- perovskite-structured LaScO3, Pnma, cell relaxed at zero pressure, pseudocubic frame with a ≤ b ≤ c: PBEsol on r2SCAN+rVV10 geometries (remark: not checked against measurements) mean Born effective charge Z*_aa of La 3.97 e, average La Born charge Z* parallel to b 4.34 e, mean La Born charge Z* parallel to the c axis 4.34 e, mean Born effective charge Z*_aa of Sc 4.04 e, average Sc Born charge Z* parallel to b 4.05 e, mean Sc Born charge Z* parallel to the c axis 4.05 e